Simulation summary

NiAgCu2 (P2/m) by DFT-PBE → volume 13 A^3/atom